Simulation summary

According to optB88-vdW, LiNbO3-type zinc metatitanate has an energy of formation of -2.7 eV/atom. Experimentally, ZnTiO3 (R-3) has a formation enthalpy of -309.1 kcal/mol, or -2.681 eV/atom (298 K).

According to r²SCAN+D3(BJ), PtPO₂F₆ (space group Cmmm) has an energy of formation of -1.4 eV/atom.